{"compound": "ordered WGe₀.₈Si₁.₂", "space_group": "No. 107", "system": "Mo substituting for W (next to 4 Ge and 6 Si), 20% Mo", "method": "MVS", "DOS near E_F (about ±0.4 eV) [states/eV per atom]": 0.128}
{"compound": "ordered Sr₀.₅Ca₀.₅Ag", "space_group": "No. 51", "system": "neutral Sr-site vacancy, 32-atom cell", "method": "PBEsol", "DOS near E_F (about ±0.4 eV) [states/eV per atom]": 0.550}
{"compound": "MgAg₆Al", "space_group": "No. 123", "system": "Cd substituting for Al, 1 in 4", "method": "HSE06", "DOS near E_F (about ±0.4 eV) [states/eV per atom]": 0.249}
{"compound": "Pt₂Pd₅Al", "space_group": "No. 55", "system": "neutral Pd-site vacancy (site 3 of 3), 32-atom cell", "method": "PBEsol", "DOS near E_F (about ±0.4 eV) [states/eV per atom]": 1.028}
{"compound": "BaPd₂Ag₄", "space_group": "No. 139", "system": "neutral Ba-site vacancy, 28-atom cell", "method": "PBEsol", "DOS near E_F (about ±0.4 eV) [states/eV per atom]": 0.393}
{"compound": "Ti₂Ir₃Rh₃", "space_group": "No. 187", "method": "r2SCAN+rVV10", "DOS near E_F (about ±0.4 eV) [states/eV per atom]": 0.750}
{"compound": "Sc₄MoAl₃", "space_group": "No. 139", "system": "Ti substituting for Sc, 12.5% Ti", "method": "HSE06", "remark": "doubtful: the average over energy may be far from the value at the Fermi level itself, and can even change the other way", "DOS near E_F (about ±0.4 eV) [states/eV per atom]": 0.332}
{"compound": "Hg₄Ag₄Pd", "space_group": "No. 139", "method": "r2SCAN", "DOS near E_F (about ±0.4 eV) [states/eV per atom]": 0.285, "mixing energy relative to Hg₄Ag₅ and Hg₄Pd₅ in the I4/mmm structure [meV per atom]": -13.31}
{"compound": "γ-TiAl", "space_group": "P4/mmm", "method": "WC", "DOS near E_F (about ±0.4 eV) [states/eV per atom]": 0.919}
{"compound": "SrCa₂Zn₂", "space_group": "No. 127", "method": "HISS", "DOS near E_F (about ±0.4 eV) [states/eV per atom]": 0.591}
{"compound": "ScIrAu₂", "space_group": "No. 123", "system": "Hf substituting for Sc, 1 in 8", "method": "HSE06", "DOS near E_F (about ±0.4 eV) [states/eV per atom]": 0.148}
{"compound": "Pt₂SnSi₂", "space_group": "No. 194", "system": "Al substituting for Sn, 1 in 8", "method": "HSE06", "DOS near E_F (about ±0.4 eV) [states/eV per atom]": 0.246}